Calculated properties

Formula, Space group, System, Theory, Electron affinity [eV], expt.
hexagonal W₃MoSe₈, P-6m2, "(0001) surface, outermost layer Se, subsurface Mo, from the bulk band edges", HSE06, 3.81, -
rhombohedral K₂Sn₂O₃, R-3m, "(01-12) surface, outermost layer a half layer of K₂O, subsurface Sn₂O₂, from the bulk band edges", r²SCAN, 1.15, -
cubic BaSnO₃, Pm-3m, "(100) surface, outermost layer BaO, subsurface SnO₂, from the bulk band edges", r²SCAN, 2.43, BaSnO3 (Pm-3m): electron affinity 3.91 eV
monoclinic Sr₂BN₂I, P2₁/m, "(10-1) surface, outermost layer 2 I, subsurface Sr, from the bulk band edges", r²SCAN, 2.33, -
monoclinic Ba₂Sb₃, P2₁/c, "(001) surface, outermost layer a half layer of Ba, subsurface a half layer of Ba and Sb, from the bulk band edges", HSE06, 1.61, -
orthorhombic Ba₄MnGa₂S₆F₄, Cmce, "(001) surface, outermost layer a half layer of F, subsurface Ga, from the bulk band edges", HSE06, 1.96, -
tetragonal Bi₂O₂S, I4/mmm, "(101) surface, outermost layer Bi, subsurface O, from the bulk band edges", r²SCAN, 3.29, -
monoclinic IrP₂, P2₁/c, "(010) surface, outermost layer P, subsurface Ir, from the bulk band edges", r²SCAN, 5.14, -
CuNb3O8, P21/c, "(10-1) surface, ending in 4 O over Nb, from the bulk band edges", HSE06, 4.46, -
monoclinic TiWO₄, P2/m, "(001) surface, outermost layer O, subsurface Ti, O, O and W, from the bulk band edges", HSE06, 5.06, -
monoclinic LiCaGaN₂, P2₁/c, "(010) surface, outermost layer CaGaN, subsurface LiN, from the bulk band edges", r²SCAN, 1.12, -
tetragonal Ag₂HgGeTe₄, I-4, "(112) surface, outermost layer 3 Te, subsurface Ag₂HgGe, from the bulk band edges", r2SCAN+rVV10, 5.13, -